Simulation summary

formula & space group & system & functional & remark & result \\
\hline
tetragonal Fe$_4$Co$_4$Ni$_5$ & #87 & (100) slab, 13.4-Å-thick slab & GGA-PBEsol & - & mean density of states in a window of roughly ±0.2 eV centred on E$_F$ 0.995 states/eV per atom; spin polarisation near the Fermi level -67.91 %; largest atomic spin magnetic moment 3.080 μ_B \\
TiNbWO8 & Amm2 & Zr substituting for Nb, 1 in 4 & GGA-PBEsol & doubtful: two programs disagree under PBEsol & mean density of states in a window of roughly ±0.4 eV centred on E$_F$ 0.486 states/eV per atom; total spin magnetic moment of the cell 4.454 μ_B; largest atomic spin magnetic moment 0.513 μ_B \\
tetragonal BaNiRuGe$_2$ & #119 & - & GGA-PBEsol & without LO-TO splitting & top zone-centre optical mode 290 cm-1 \\
orthorhombic ScMoB$_2$ & #38 & - & r2SCAN+SOC & - & mean density of states in a window of roughly ±0.4 eV centred on E$_F$ 0.359 states/eV per atom \\